DFT results

According to HSE06, AgBeAlTe3 (space group C2221) (carriers: holes) has a hole mass in HSE06, in the lightest direction of 0.36 mₑ, a hole mass in HSE06, in the heaviest direction of 0.62 mₑ, an assured density-of-states mass of the holes in HSE06 of 0.40 mₑ, a complexity factor of the holes in HSE06 of 0.8, an assured complexity factor of the holes in HSE06 of 0.8 and a least vertical distance from the holes' band to the next, near its edge, in HSE06 of 0.10 eV.